First-principles data

- Zr-CHA (silica framework with 2 Ge): PBE-D3 E_b(CH3CN) 105 kJ/mol, ρ_calc 1.80 g/cm³, pore-limiting diameter (PLD) 3.6 Å